Calculated properties

magnesium at a Σ13 (431)[$\bar{1}$11] symmetrical tilt grain boundary in body-centered cubic molybdenum (0.99 at/nm² of solute) was studied in DFT (r2SCAN) (remark: this method missed its lab check), where its segregation energy from its most stable site in bulk Mo (negative if bound) (most stable site) equals -0.44 eV.